{"formula": "ordered Hf₀.₂₅Zr₀.₇₅N", "sg": "P-6m2, #187", "xc": "vdW-DF-cx", "average DOS within approximately ±0.4 eV of the Fermi level [states/eV per atom]": 0.271}
{"formula": "yttrium zirconate", "sg": "C2/m, #12", "case": "N incorporated on the O sublattice (4-fold site), substituted fraction x = 1/21", "xc": "DD-RSH-CAM", "calculated energy separation between the highest filled and lowest empty states [eV]": 4.280, "net spin magnetic moment per cell [μB]": 1, "largest on-site spin moment [μB]": 0.742}
{"formula": "C₂Hf₂NTa(11-20) slab", "sg": "P3m1, #156", "case": "film thickness 9.6 Å", "xc": "HSE", "remark": "doubtful: it includes the strain energy of another functional's geometry", "specific surface energy [J m-2]": 3.36}
{"formula": "CaLaInGa", "sg": "F-43m", "case": "(110) surface, 10.7 Å film", "xc": "MACE-MPA-0 (machine-learned potential)", "specific surface energy [J m-2]": 0.64}
{"formula": "C₄Si₂Ta₃Ti₃", "sg": "P-3m1, #164", "case": "neutral C interstitial, periodic cell with 48 atoms", "xc": "r²SCAN+SOC", "average DOS within approximately ±0.4 eV of the Fermi level [states/eV per atom]": 0.309}
{"formula": "Ga₂SSeTe", "sg": "Cm, #8", "xc": "HSE", "calculated largest E_g near the Fermi energy [eV]": 1.491, "calculated energy separation between the highest filled and lowest empty states [eV]": 1.491}
{"formula": "AgAl₂AuSc₂", "sg": "P3, #143", "xc": "GGA-PBEsol", "average DOS within approximately ±0.4 eV of the Fermi level [states/eV per atom]": 0.422}
{"formula": "beta-yttrium disilicate", "sg": "C2/m, #12", "case": "Cd incorporated on the Si sublattice, substituted fraction x = 1/6", "xc": "GW (G0W0@HSE06)", "calculated energy separation between the highest filled and lowest empty states [eV]": 3.242}
{"formula": "ordered Sr₁.₅Ca₀.₅Zn", "sg": "P4/mmm, #123", "case": "neutral Sr monovacancy (14-fold site), 24-atom simulation cell, with respect to the elemental phases", "xc": "BLYP", "remark": "doubtful: it includes the strain energy of another functional's geometry", "E_form [eV]": 1.73}
{"formula": "Ti5NbRu6", "sg": "Immm", "case": "neutral N interstitial, 24-atom cell", "xc": "GGA-PBEsol", "average DOS within approximately ±0.4 eV of the Fermi level [states/eV per atom]": 0.452}
{"formula": "C₆NbZr₅(010) slab", "sg": "C2/m, #12", "case": "film thickness 14.7 Å", "xc": "r²SCAN+SOC", "calculated E_gap [eV]": 0.00}
{"formula": "Hf4C3Sb", "sg": "P63/mmc", "case": "neutral H interstitial, 48-atom cell", "xc": "r²SCAN", "maximum atomic displacement in the host lattice [Å]": 0.157}
{"formula": "CaGeMg(100) slab", "sg": "P4/nmm, #129", "case": "film thickness 13.1 Å", "xc": "r²SCAN+rVV10", "IP [eV]": 3.40}
{"formula": "Al₅CoNiRu₃", "sg": "P4mm, #99", "xc": "MACE-MPA-0 (machine-learned potential)", "formation energy [eV/atom]": -0.66}
{"formula": "In₃S₆Sb(010) slab", "sg": "P2₁/m, #11", "case": "film thickness 7.7 Å", "xc": "GGA-PBEsol", "EA [eV]": 4.34}
{"formula": "AsGaInN", "sg": "Pmc2₁, #26", "case": "O incorporated on the N sublattice, substituted fraction x = 1/8", "xc": "HSE", "remark": "doubtful: it includes the strain energy of another functional's geometry", "substitutional energy [eV]": -1.93}